Computed values

crystal, case, functional, remark, result
gaseous CCl2Br2, name: dibromodichloromethane, ωB97X-D3(BJ), -, ZPE correction 0.241 eV; lowest harmonic frequency 159 1/cm; ω_max (harmonic) 828 1/cm
gaseous NbBr3, name: niobium tribromide, ωB97X-D3(BJ), -, ZPE correction 0.064 eV
gaseous IrCp(C4H6)⁺, "doublet, cation of: (butadiene)(cyclopentadienyl)iridium", ωB97X-D3(BJ), -, ZPE correction 4.774 eV
gaseous HfO(OH), name: hydroxooxohafnium, ωB97X-D3(BJ), -, ZPE correction 0.419 eV
gaseous LaBr, name: lanthanum monobromide, ωB97X-D3(BJ), a ground state's spin is unsure, ZPE correction 0.016 eV; harmonic vibrational frequency 255 1/cm
gaseous MoF5(SH)⁺, "doublet, rearranged, cation of: pentafluoro(sulfanyl)molybdenum", ωB97X-D3(BJ), -, ZPE correction 0.615 eV; lowest harmonic frequency 35 1/cm; ω_max (harmonic) 2674 1/cm
gaseous Al(CF3)Cl2⁻, "doublet, anion of: dichloro(trifluoromethyl)aluminium", ωB97X-D3(BJ), -, ZPE correction 0.434 eV; lowest harmonic frequency 33 1/cm; ω_max (harmonic) 1185 1/cm
gaseous AlMe2(CH2tBu), name: dimethyl(neopentyl)aluminium, ωB97X-D3(BJ), -, ZPE correction 6.014 eV
gaseous TiCl(OH)2, name: chlorodihydroxotitanium, ωB97X-D3(BJ), -, ZPE correction 0.712 eV; lowest harmonic frequency 102 1/cm; ω_max (harmonic) 3998 1/cm
gaseous Ru(CO)4(NH3), name: amminetetracarbonylruthenium, ωB97X-D3(BJ), -, ZPE correction 1.967 eV
gaseous GaF3(OMe2)⁻, "doublet, in loosely held pieces, anion of: (dimethyl ether)trifluorogallium", ωB97X-D3(BJ), -, ZPE correction 2.350 eV
gaseous SnCl2(OH)⁻, "singlet, anion of: dichloro(hydroxo)tin", ωB97X-D3(BJ), -, ZPE correction 0.397 eV; lowest harmonic frequency 101 1/cm; ω_max (harmonic) 3878 1/cm